Relaxed structures from a DFT study of CH2CH(CH2)NC(CH3)NC(CH2)CH2 adsorbed on Al-terminated NiAl(100)

They can include metastable forms and reference structures, such as a clean host or a free molecule. Learned potentials proposed many of the starting structures, and made any amorphous part.

A slab (Al72C8H12N2Ni54), relaxed in rev-vdW-DF2 with the first 72 atoms held:
148
Lattice="12.2214 0 0 0 12.2214 0 0 0 27.5" pbc="T T F"
Al 2.037 0 6
Al 6.111 0 6
Al 10.184 0 6
Al 0 2.037 6
Al 4.074 2.037 6
Al 8.148 2.037 6
Al 2.037 4.074 6
Al 6.111 4.074 6
Al 10.184 4.074 6
Al 0 6.111 6
Al 4.074 6.111 6
Al 8.148 6.111 6
Al 2.037 8.148 6
Al 6.111 8.148 6
Al 10.184 8.148 6
Al 0 10.184 6
Al 4.074 10.184 6
Al 8.148 10.184 6
Ni 0 0 7.44
Ni 4.074 0 7.44
Ni 8.148 0 7.44
Ni 2.037 2.037 7.44
Ni 6.111 2.037 7.44
Ni 10.184 2.037 7.44
Ni 0 4.074 7.44
Ni 4.074 4.074 7.44
Ni 8.148 4.074 7.44
Ni 2.037 6.111 7.44
Ni 6.111 6.111 7.44
Ni 10.184 6.111 7.44
Ni 0 8.148 7.44
Ni 4.074 8.148 7.44
Ni 8.148 8.148 7.44
Ni 2.037 10.184 7.44
Ni 6.111 10.184 7.44
Ni 10.184 10.184 7.44
Al 2.037 0 8.881
Al 6.111 0 8.881
Al 10.184 0 8.881
Al 0 2.037 8.881
Al 4.074 2.037 8.881
Al 8.148 2.037 8.881
Al 2.037 4.074 8.881
Al 6.111 4.074 8.881
Al 10.184 4.074 8.881
Al 0 6.111 8.881
Al 4.074 6.111 8.881
Al 8.148 6.111 8.881
Al 2.037 8.148 8.881
Al 6.111 8.148 8.881
Al 10.184 8.148 8.881
Al 0 10.184 8.881
Al 4.074 10.184 8.881
Al 8.148 10.184 8.881
Ni 0 0 10.321
Ni 4.074 0 10.321
Ni 8.148 0 10.321
Ni 2.037 2.037 10.321
Ni 6.111 2.037 10.321
Ni 10.184 2.037 10.321
Ni 0 4.074 10.321
Ni 4.074 4.074 10.321
Ni 8.148 4.074 10.321
Ni 2.037 6.111 10.321
Ni 6.111 6.111 10.321
Ni 10.184 6.111 10.321
Ni 0 8.148 10.321
Ni 4.074 8.148 10.321
Ni 8.148 8.148 10.321
Ni 2.037 10.184 10.321
Ni 6.111 10.184 10.321
Ni 10.184 10.184 10.321
Al 4.059 6.117 11.749
Al 2.018 0.006 11.782
Al 10.199 0.018 11.776
Al 4.062 2.026 11.779
Al 8.145 2.02 11.775
Al 12.219 2.032 11.771
Al 2.049 4.072 11.758
Al 6.108 4.052 11.75
Al 10.167 4.073 11.753
Al 8.166 6.109 11.757
Al 12.211 6.132 11.753
Al 2.054 8.165 11.784
Al 6.116 8.157 11.777
Al 10.19 8.16 11.779
Al 0.014 10.202 11.78
Al 4.093 10.177 11.787
Al 8.137 10.162 11.777
Al 6.101 12.206 11.785
Ni 8.048 4.046 13.221
Ni 4.165 4.051 13.208
Ni 12.2 4.094 13.213
Ni 1.947 6.145 13.2
Ni 6.122 6.093 13.183
Ni 2.023 10.207 13.208
Ni 10.233 10.225 13.161
Ni 4.075 12.215 13.194
Ni 8.115 12.174 13.165
Ni 1.957 2.018 13.259
Ni 10.257 2.041 13.274
Ni 10.252 6.144 13.257
Ni 8.095 8.114 13.265
Ni 0.031 8.16 13.339
Ni 4.17 8.161 13.281
Ni 12.218 0.08 13.414
Ni 6.078 2.053 13.358
Ni 6.131 10.087 13.427
Al 2.122 4.089 14.497
Al 10.073 4.074 14.509
Al 3.993 6.098 14.485
Al 10.115 0 14.632
Al 4.006 2.018 14.618
Al 8.167 1.979 14.568
Al 8.209 6.08 14.562
Al 2.105 8.176 14.62
Al 10.163 8.203 14.586
Al 0 10.209 14.645
Al 4.04 10.203 14.637
Al 8.231 10.173 14.62
Al 6.109 12.198 14.622
Al 0.032 6.063 14.71
Al 2.079 12.214 14.654
Al 0 2.184 14.762
Al 6.086 4.147 14.769
Al 6.137 7.99 14.802
N 10.116 4.403 16.424
N 8.222 5.744 16.463
C 6.021 4.758 16.724
C 6.338 7.377 16.743
C 12.015 2.935 16.789
C 11.463 4.268 16.803
C 12.215 5.479 16.847
H 4.974 4.95 17.028
C 9.198 5.128 17.113
C 6.899 5.981 17.103
H 11.312 2.188 17.187
H 0.789 2.859 17.241
H 1.014 5.423 17.238
H 11.659 6.362 17.192
H 5.345 7.464 17.222
H 6.978 8.132 17.238
H 6.355 3.898 17.336
H 7.042 5.971 18.197
C 9.273 5.105 18.618
H 10.28 4.81 18.938
H 8.565 4.364 19.02
H 9.027 6.083 19.051

A slab (Al72C8H12N2Ni54), relaxed in rev-vdW-DF2 with the first 72 atoms held:
148
Lattice="12.2214 0 0 0 12.2214 0 0 0 27.5" pbc="T T F"
Al 2.037 0 6
Al 6.111 0 6
Al 10.184 0 6
Al 0 2.037 6
Al 4.074 2.037 6
Al 8.148 2.037 6
Al 2.037 4.074 6
Al 6.111 4.074 6
Al 10.184 4.074 6
Al 0 6.111 6
Al 4.074 6.111 6
Al 8.148 6.111 6
Al 2.037 8.148 6
Al 6.111 8.148 6
Al 10.184 8.148 6
Al 0 10.184 6
Al 4.074 10.184 6
Al 8.148 10.184 6
Ni 0 0 7.44
Ni 4.074 0 7.44
Ni 8.148 0 7.44
Ni 2.037 2.037 7.44
Ni 6.111 2.037 7.44
Ni 10.184 2.037 7.44
Ni 0 4.074 7.44
Ni 4.074 4.074 7.44
Ni 8.148 4.074 7.44
Ni 2.037 6.111 7.44
Ni 6.111 6.111 7.44
Ni 10.184 6.111 7.44
Ni 0 8.148 7.44
Ni 4.074 8.148 7.44
Ni 8.148 8.148 7.44
Ni 2.037 10.184 7.44
Ni 6.111 10.184 7.44
Ni 10.184 10.184 7.44
Al 2.037 0 8.881
Al 6.111 0 8.881
Al 10.184 0 8.881
Al 0 2.037 8.881
Al 4.074 2.037 8.881
Al 8.148 2.037 8.881
Al 2.037 4.074 8.881
Al 6.111 4.074 8.881
Al 10.184 4.074 8.881
Al 0 6.111 8.881
Al 4.074 6.111 8.881
Al 8.148 6.111 8.881
Al 2.037 8.148 8.881
Al 6.111 8.148 8.881
Al 10.184 8.148 8.881
Al 0 10.184 8.881
Al 4.074 10.184 8.881
Al 8.148 10.184 8.881
Ni 0 0 10.321
Ni 4.074 0 10.321
Ni 8.148 0 10.321
Ni 2.037 2.037 10.321
Ni 6.111 2.037 10.321
Ni 10.184 2.037 10.321
Ni 0 4.074 10.321
Ni 4.074 4.074 10.321
Ni 8.148 4.074 10.321
Ni 2.037 6.111 10.321
Ni 6.111 6.111 10.321
Ni 10.184 6.111 10.321
Ni 0 8.148 10.321
Ni 4.074 8.148 10.321
Ni 8.148 8.148 10.321
Ni 2.037 10.184 10.321
Ni 6.111 10.184 10.321
Ni 10.184 10.184 10.321
Al 8.151 2.037 11.737
Al 2.032 8.156 11.746
Al 2.029 0.011 11.756
Al 0.01 2.026 11.758
Al 4.06 2.037 11.753
Al 2.037 4.069 11.753
Al 6.134 4.095 11.758
Al 10.191 4.081 11.78
Al 4.099 6.13 11.752
Al 8.169 6.108 11.783
Al 12.204 6.11 11.785
Al 10.178 8.143 11.807
Al 6.104 8.164 11.777
Al 4.077 10.189 11.772
Al 8.143 10.183 11.8
Al 12.193 10.169 11.788
Al 6.114 12.201 11.784
Al 10.176 12.19 11.79
Ni 6.074 2.071 13.104
Ni 2.09 6.089 13.102
Ni 10.205 2.024 13.178
Ni 2.058 2.095 13.23
Ni 4.111 4.117 13.246
Ni 6.106 6.109 13.22
Ni 8.124 8.151 13.177
Ni 2.033 10.217 13.2
Ni 8.212 4.098 13.287
Ni 12.2 4.05 13.269
Ni 4.094 8.191 13.274
Ni 12.178 8.152 13.264
Ni 4.077 12.191 13.282
Ni 8.176 12.196 13.254
Ni 12.166 12.166 13.269
Ni 10.21 6.006 13.391
Ni 6.015 10.182 13.363
Ni 10.198 10.221 13.467
Al 2.033 0.099 14.534
Al 8.072 2.036 14.474
Al 2.03 8.072 14.49
Al 6.121 0.07 14.619
Al 0.053 2.01 14.582
Al 4.118 2.063 14.592
Al 2.053 4.121 14.61
Al 6.148 4.066 14.609
Al 0.095 6.1 14.616
Al 4.067 6.141 14.621
Al 8.123 6.139 14.631
Al 6.13 8.117 14.646
Al 10.138 8.101 14.639
Al 8.088 10.158 14.642
Al 0.098 10.136 14.714
Al 3.951 10.19 14.732
Al 10.138 0.114 14.783
Al 10.212 3.938 14.77
N 1.749 0.055 16.466
N 0.009 1.633 16.487
C 9.969 0.808 16.72
C 10.428 3.393 16.717
C 0.767 10.109 16.829
C 3.288 10.409 16.769
C 1.942 10.921 16.802
H 8.92 1.085 16.944
C 0.761 0.742 17.113
C 10.911 1.982 17.105
H 4.026 11.132 17.142
H 9.452 3.544 17.214
H 11.117 4.126 17.177
H 0.878 9.08 17.187
H 3.4 9.415 17.219
H 12.083 10.595 17.218
H 10.178 12.174 17.394
H 11.041 1.991 18.2
C 0.622 0.503 18.601
H 11.868 0.084 18.881
H 1.406 12.042 18.949
H 0.734 1.463 19.127
